DFT results

formula & system & theory & remark & result \\
\hline
the gas-phase dissociation Ti(C5Me5)H3⁺ (rearranged) → TiH3⁺ (rearranged) + C5Me5 & - & ωB97M-V//ωB97X-D3(BJ) & not checked against measurements & dissociation energy D_0 3.79 eV \\
Pca2₁ HfO$_{2}$ with La on 3.12% and V on 3.12% of the cation sites & stress-free, one quasi-random Hf30LaVO64 cell, single domain, axis 1 the long one and 3 along the polarization as counted from fluorite & HSE06 & not checked against measurements & stiffness matrix element C11 274 GPa; stiffness matrix element C22 391 GPa; stiffness matrix element C33 381 GPa; stiffness matrix element C23 126 GPa; stiffness matrix element C13 74 GPa; stiffness matrix element C12 109 GPa \\